Computed values

[r²SCAN] SrGaRuO5 (C2/c, No. 15): mass per unit volume = 5.44 g/cm³, atomization energy per atom = 5.15 eV/atom
[r2SCAN+rVV10] CsLiMnTe2 (I-4m2): largest local moment = 4.32 μB, μ_0M_s = 0.00 T, min(E_non-FM) − EFM = -79 meV per magnetic atom
[HSE06] Li6Si2O7 (P-421m): computed smallest valence-to-conduction band separation at the same k-point = 6.90 eV
[r2SCAN+U] kutnohorite CaMn(CO3)2: heat of formation = -2.2 eV/atom